Computed values

Within r²SCAN+rVV10, triclinic C11H6Fe3N2O8S2 (P-1) is found to have a computed minimum direct band gap of 2.27 eV. tetragonal Ca2Rh4ZnGa3 (P-4m2) was studied in r2SCAN meta-GGA, where its imaginary dielectric function ε2 (interband only) at 0.5 eV equals 80, its imaginary dielectric function ε2 (interband only) at 0.75 eV equals 56, its imaginary dielectric function ε2 (interband only) at 1 eV equals 42, its imaginary dielectric function ε2 (interband only) at 1.25 eV equals 28, its imaginary dielectric function ε2 (interband only) at 1.5 eV equals 25 and its imaginary dielectric function ε2 (interband only) at 2 eV equals 17. Within r2SCAN meta-GGA, monoclinic Nb2NiRh2 (C2/m) is found to have an electric field gradient Vzz at Nb of 1.63 ×10²¹ V/m², a η of the EFG at Nb of 0.67, an unsigned quadrupole coupling constant (QCC) of Nb of 12.6 MHz, a highest NQR transition frequency for Nb of 2.02 MHz, an electric field gradient Vzz at Ni of -2.43 ×10²¹ V/m² and a η of the EFG at Ni of 0.90. Within r²SCAN+U, monoclinic Cs4Rb2ZnFeO5 (Cm) is found to have a mean atomic volume of 24 Å3/atom. Within r2SCAN meta-GGA, the Mössbauer signal from 193Ir nuclei in monoclinic Ba2Ir2Si2B (C2/m) is found to have an Ir isomer shift relative to Ir metal of 1.15 mm/s. Within r2SCAN meta-GGA, Sr2NiPdAs4 (Amm2) is found to have a formation energy of -0.8 eV per atom. orthorhombic Nb12PtGa3 (Pmmm) was studied in r2SCAN meta-GGA, where its per-atom electron population of the occupied Nb(4d) states equals 4.2, its centroid of the occupied Nb 4d PDOS (EF = 0) equals -2.02 eV, its per-atom electron population of the occupied Pt(5d) states equals 8.7, its centroid of the occupied Pt 5d PDOS (EF = 0) equals -4.57 eV, its per-atom electron population of the occupied Ga(4s) states equals 1.0 and its centroid of the occupied Ga 4s PDOS (EF = 0) equals -7.11 eV. triclinic Cu3MgV4O14 (P1) was studied in r2SCAN meta-GGA, where its electron DOS mass mde equals 3.6 m_0, its conduction-band effective DOS at 300 K equals 1.7e+20 cm^-3, its ΔE to next CB (same spin) equals 0.07 eV, its E_CBM(opposite spin) − E_CBM equals 0.08 eV, its effective mass of a hole (m*h) equals 19 m_0 and its hole DOS mass mdh equals 9.9 m_0. The 99Ru Mössbauer spectrum of CeRuH5 (Immm) was studied in r2SCAN meta-GGA, where its Ru isomer shift relative to Ru metal equals -0.20 mm/s, its eQV_zz(Ru) equals 1.79 mm/s, its electric field gradient Vzz at Ru equals 23.1 ×10²¹ V/m² and its η of the EFG at Ru equals 0.16. monoclinic Ba3Ag2Al4 (C2/m) was studied in r2SCAN meta-GGA, where its CIE L* equals 74, its redness (a*) equals 3, its b* equals -4 and its chroma in the CIE L*a*b* colour space equals 5. hexagonal TiVB4 (P6/mmm) was studied in r2SCAN meta-GGA, where its imaginary dielectric function ε2 (interband only) at 3 eV equals 14 and its imaginary dielectric function ε2 (interband only) at 5 eV equals 8.6. rhombohedral Tl3Ce3HfS8 (R-3m) was studied in r²SCAN+rVV10, where its electric field gradient Vzz at Tl equals -7.85 ×10²¹ V/m², its η of the EFG at Tl equals 0.21, its electric field gradient Vzz at Hf equals 1.27 ×10²¹ V/m², its η of the EFG at Hf equals 0.00, its unsigned quadrupole coupling constant (QCC) of Hf equals 104 MHz and its highest NQR transition frequency for Hf equals 22.2 MHz. Within r2SCAN meta-GGA, tetragonal CaRuGa (P4/nmm) is found to have a mean atomic volume of 21 Å3/atom. rhombohedral Sc3Fe2Co7 (R-3m) was studied in r2SCAN meta-GGA, where its plasma frequency ωp equals 3.21 eV, its square root of the mean-square Fermi velocity equals 3.02 ×10⁵ m/s, its electrical resistivity times electron MFP equals 17.3 ×10⁻¹⁶ Ω m², its minimum unscreened plasma frequency equals 3.14 eV, its highest plasma frequency ωp in any direction equals 3.24 eV and its product of resistivity and electron mean free path along the most favourable axis equals 17.2 ×10⁻¹⁶ Ω m². Within r2SCAN meta-GGA, monoclinic Hf2Zr4C3Sb3 (C2/c) is found to have a computed Eg (with SOC) of 0.00 eV. Within r²SCAN+U, MgVF5 (P21/c) is found to have a mean V spin magnetic moment including the spin polarization it induces of 2 μB. Within r²SCAN shifted to the HSE06 gap, Sr2LuRuO6 (P21/c) is found to have a long-wavelength index of refraction of 2.26, a high-frequency dielectric constant ε∞ of 5.09, a n(589 nm) of 2.41, an optical anisotropy Δn in the long-wavelength limit of 0.022, a birefringence value (Δn) at λ = 589 nm of 0.044 and a photon energy hν at the 1 per micron onset of direct absorption of 2.88 eV. Ca2ZnBiAs (P21/m) was studied in r²SCAN+rVV10, where its conduction-band effective mass along b equals 0.44 m_0, its effective electron mass at 6° to the a* axis equals 0.66 m_0 and its me* (6° from [001]) equals 1.3 m_0. triclinic C16H23N3O5 (P1) was studied in HSE06 hybrid DFT, where its computed minimum direct band gap equals 3.84 eV and its computed Eg (with SOC) equals 3.65 eV. Within r²SCAN+rVV10, tetragonal Ca4PtBiO (I4mm) is found to have an unsigned quadrupole coupling constant (QCC) of O of 1.20 MHz and a highest NQR transition frequency for O of 0.359 MHz. Within r2SCAN meta-GGA, monoclinic MgGa2As2 (P2/m) is found to have a formation energy of -0.4 eV per atom. CsCo2PaO6 (Cmcm) was studied in r²SCAN+U, where its formation energy equals -2.2 eV per atom. rhombohedral LiPaF6 (R-3) was studied in r2SCAN meta-GGA, where its splitting between the lowest and second-lowest conduction bands equals 0.50 eV, its effective mass of a hole (m*h) equals 2.9 m_0, its hole DOS mass mdh equals 8.2 m_0, its effective density of states in the valence band at 300 K equals 5.9e+20 cm^-3 and its VB1–VB2 splitting equals 0.11 eV. Within r²SCAN+SOC, monoclinic C10H8O4 (C2/c) is found to have a SOC-induced valence-band spin splitting of 0.00 meV, a valence-band spin-splitting coefficient α of 0.00 eV Å, a conduction-band spin splitting of 0.00 meV and a conduction-band spin-splitting constant α of 0.00 eV Å.